First-principles data

With r²SCAN, we obtain for Sc17Ir6WO36 (No. 1) (remark: the magnetic order is undecided) a highest magnetic moment on any atom of 1.24 μB, a magnetization of 0.05 T and an energetic preference for ferromagnetism over the lowest-lying alternative ordering of -1 meV per magnetic atom.

Calculations on D011 nickel trialuminide with r²SCAN (remark: −2.25 eV and −1.83 eV on other faces) yield a F adsorption energy (r2SCAN) of -2.142 eV.

With the study of a molecule's splitting in DFT (r2SCAN, on a path from the gas that only a learned potential relaxed), we obtain for the (101) Sc3InS surface (No. 62) (remark: on (101)) an Ea(H2(g) dissociative adsorption, r2SCAN) of 0 eV.

Calculations on the (113) ZrCuSn2 surface (No. 129) with r²SCAN yield a surface energy of 1.10 J/m2.

With r2SCAN+U, we obtain for the (101) Zn3Mo2O9 surface (No. 11) a surface energy of 0.43 J/m2.

Calculations on FeIn31Te16S32 (No. 8) with HSE yield a calculated Eg of 2.06 eV.

With r2SCAN+rVV10, we obtain for Th5SbTe4 (P4/mmm) a surface energy γ of the lowest-energy face in its most stable termination of 0.85 J/m2 and a Φ (lowest-energy face, lowest-energy termination) of 3.63 eV.

Calculations on the (001) surface of InGaTe (P21/m) with r²SCAN yield a surface energy of 0.21 J/m2.

With r²SCAN, we obtain for Y4Al3Si (No. 44) a V/N of 24.2 Å3/atom.

Calculations on ZrSnSe4 (No. 10) with HSEsol yield a calculated smallest direct gap of 0.92 eV, a bandgap calculated with spin–orbit coupling (SOC) of 0.00 eV, a mass per unit volume of 5.57 g/cm³ and an energy relative to competing phases of 72 meV per atom.

With r²SCAN, we obtain for HoNi4In6 (I-42m) a B0 of 99 GPa.

With r²SCAN, we obtain for the (101) surface of Cu2BeSnSe4 (I-4) a surface energy of 0.43 J/m2.

With r²SCAN, we obtain for Ni2ZnP (No. 62) a shear modulus of 63 GPa and a Young's modulus of 167 GPa.

With r²SCAN, we obtain for Zr4O5N2 (No. 108) an electron polaron level below the CBM of 0.84 eV, an electron self-trapping energy of 0.06 eV and an energy gain from electron self-localization on a metal or metalloid atom of 0.06 eV.

With r²SCAN, we obtain for interstitial N in IrN2 (P21/c) a binding energy of a single interstitial N atom of -5.31 eV, a ΔV on adding one N atom of 12.1 Å^3 and a change in total magnetization of the cell upon insertion of one N atom of 1 μB.

Calculations on MnAl2 (No. 71) (without spin polarization) with r²SCAN yield a formation energy from the elements of -0.07 eV/atom.

With r2SCAN, with faces that a learned potential relaxed and DFT didn't, we obtain for W3B2 (No. 65) (face: (0 2 1)) a 5 nm particle formation energy from slabs optimized with a machine learning potential rather than DFT of 0.018 eV/atom.

Calculations on CaTi2SnO6 (No. 31) with r²SCAN yield a mean specific surface energy of the Wulff polyhedron of 0.83 J/m2 and a flatness of the minimum-surface-energy crystal shape of 1.2.

With r2SCAN+U ΔSCF, scaled to measurement, we obtain for Sr3Lu4O9 (No. 146) (site: Sr1) an estimated position of the lowest-energy 4f–5d absorption of trivalent cerium of 2.74 eV.

Calculations on monoclinic samarium molybdate with HSE (remark: 4f levels left out) yield a calculated smallest direct gap of 4.81 eV.

Calculations on GdScO3 (Pnma) with PBEsol, at the ground state's structure yield an estimated energy separation from the Ce³⁺ 5d state to the conduction band minimum of 0.40 eV.

Calculations on a neutral Zn vacancy (VZn) in defect chalcopyrite zinc gallium telluride (Zn-rich limit) with r²SCAN yield an E_f of 2.47 eV.

With r²SCAN, we obtain for Ca3Pd2Pb2 (Pbcm) a total magnetic moment per atom of 0.00 μ_B/atom.

Calculations on AgBSe2 (No. 122) with r2SCAN+rVV10 yield a V/N of 18.8 Å3/atom.